[r2SCAN+U] BiCrNbO6 (Cmm2, #35) (remark: without LO-TO splitting): top zone-centre optical mode = 800 cm⁻¹
[HSE06+SOC] Ca3CrN4 (Pnma), electrons: Seebeck coefficient (1e+18 cm⁻³ doping, 600 K) = -662 μV/K, Seebeck coefficient (1e+19 cm⁻³ doping, 600 K) = -464 μV/K, Seebeck coefficient (1e+20 cm⁻³ doping, 600 K) = -269 μV/K, Seebeck coefficient (1e+21 cm⁻³ doping, 600 K) = -105 μV/K
[r2SCAN+U and HSE06] Sr3Mn2TiO9 (P-3m1, #164): ωLO,max = 801 cm⁻¹
[r2SCAN and HSE06] CuGeTeO6 (C2/c): electronic dielectric constant = 3.92, ionic part of the relative permittivity = 6.45, refr. index = 1.98, birefringence Δn = 0.135, normal-incidence reflectance below the band gap = 0.108, optical polarizability = 11.5 Å³ per formula unit